Si–N bond rupture upon HF attack on the silicon nitride model compound Si(NH2)2(OH)-NHSiH3 in aqueous media, 2 further explicit waters, etchant at 1 mol/L, associative path; ωB97M-V/SMD//B3LYP-D4 (remark: this method missed its lab check); electronic energy of the sixth intermediate relative to the separated reactants (adduct): -107.3 kJ/mol; electronic energy of the seventh transition state relative to the separated reactants (Si-N breaks): -94.1 kJ/mol; ΔE_elec of the product complex vs. separated reactants: -146.8 kJ mol⁻¹
H3PO4-assisted Si(NH2)3-N(SiH3)2 + H2O reaction (aqueous Si–N cleavage, silicon nitride cluster model), 3 further explicit waters, etchant at 1 mol/L, associative path; ωB97M-V/SMD//B3LYP-D4 (remark: this method missed its lab check); electronic energy of the sixth intermediate relative to the separated reactants (adduct): -146.8 kJ/mol; electronic energy of the seventh transition state relative to the separated reactants (Si-N breaks): -111.2 kJ/mol